Calculated properties

| compound | space group | case | theory | result |
|---|---|---|---|---|
| CoTi | - | (110) film, about 12 Å thick | DFT-PBEsol | a-axis length 2.937 Å; b lattice parameter 4.153 Å; average nearest-neighbor distance 2.472 Å; thickness between the outermost atoms 10.43 Å |
| Al3GaIn2N6 | #8 | zirconium-for-indium substitution (Zr_In) (site 1 of 2), site fraction 1/6 | DFT-PBEsol | a-axis length 12.04 Å; b lattice parameter 3.247 Å; unit-cell edge length c 7.754 Å; mean distance between the dopant and its 4 nearest neighbours 2.069 Å; relative change in mean atomic volume 0.725 % |
| shandite-type Sn2Ni3S2 | - | phosphorus-for-sulfur substitution (P_S), dopant: P, 25% | DFT-PBE | a-axis length 5.477 Å; unit-cell edge length c 13.36 Å; mean distance between the dopant and its 3 nearest neighbours 2.191 Å; relative change in mean atomic volume -1.714 % |
| InGaAl2N4 | P-42m | Sn substituting for Ga, under +1% of biaxial strain in the (001) plane, 1 in 4 | DFT-PBEsol | a-axis length 4.607 Å; unit-cell edge length c 4.580 Å; mean distance between the dopant and its 4 nearest neighbours 2.105 Å; relative change in mean atomic volume 1.960 % |
| SnHfGe2O8 | #82 | gallium-for-germanium substitution (Ga_Ge) (site 1 of 2), site fraction 1/8 | DFT-PBE | a-axis length 4.877 Å; unit-cell edge length c 10.80 Å; mean distance between the dopant and its 4 nearest neighbours 1.888 Å; relative change in mean atomic volume 0.586 % |
| ZnPtY | #107 | - | DFT-PBEsol | a-axis length 3.513 Å; unit-cell edge length c 9.046 Å; crystallographic density Dx 10.39 g/cm3; average nearest-neighbor distance 2.798 Å; minimum interatomic distance 2.787 Å |
| NbTaC | #156 | - | DFT (r2SCAN) | a-axis length 3.123 Å; unit-cell edge length c 4.963 Å; crystallographic density Dx 11.32 g/cm3; average nearest-neighbor distance 2.192 Å; minimum interatomic distance 2.187 Å |
| ScGeBiTe4 | - | free-standing 2D crystal | DFT (r2SCAN) | a-axis length 4.268 Å; thickness between the outermost atoms 10.66 Å |
| CSi7 | #146 | arsenic-for-silicon substitution (As_Si) (site 3 of 3), site fraction 1/28 | DFT-PBEsol | a-axis length 8.803 Å; unit-cell edge length c 5.640 Å; average distance from the impurity site to its closest neighbour 2.140 Å; relative change in mean atomic volume 0.773 % |
| Sc2MgGeO6 | #14 | fluorine-for-oxygen substitution (F_O) (site 1 of 3), site fraction 1/24 | DFT (r2SCAN) | a-axis length 5.049 Å; b lattice parameter 5.328 Å; unit-cell edge length c 9.134 Å; mean distance between the dopant and its 4 nearest neighbours 2.204 Å; relative change in mean atomic volume 2.044 % |
| ordered ScGa0.5Al0.5 | #65 | - | DFT-PBE | a-axis length 6.316 Å; b lattice parameter 7.680 Å; unit-cell edge length c 3.160 Å; crystallographic density Dx 4.044 g/cm3; average nearest-neighbor distance 2.945 Å; average bond length from Sc to its 12 closest atoms 3.017 Å |
| CdGeN2 | R3m | In substituting for Cd, 1 in 7 | DFT-PBE | a-axis length 3.381 Å; unit-cell edge length c 17.21 Å; mean distance between the dopant and its 4 nearest neighbours 2.150 Å; relative change in mean atomic volume 0.774 % |
| ordered Sc0.5In0.5N | #25 | carbon-for-nitrogen substitution (C_N) (site 5 of 6), dopant: C, 8.33% | DFT (r2SCAN) | a-axis length 3.251 Å; b lattice parameter 4.642 Å; unit-cell edge length c 9.709 Å; mean distance between the dopant and its 6 nearest neighbours 2.322 Å; relative change in mean atomic volume 0.978 % |
| SnO2 | #152 | - | DFT-PBE | a-axis length 5.482 Å; unit-cell edge length c 6.383 Å |
| Ga3AlB2P6 | #6 | - | DFT-PBE | a-axis length 6.422 Å; b lattice parameter 3.637 Å; unit-cell edge length c 8.997 Å |
| MoWSe2Te2 | #156 | arsenic-for-tellurium substitution (As_Te) (next to 3 Mo), site fraction 1/8 | PBE+D3(BJ) | a-axis length 3.376 Å; unit-cell edge length c 13.03 Å; mean distance between the dopant and its 3 nearest neighbours 2.576 Å; relative change in mean atomic volume -1.878 % |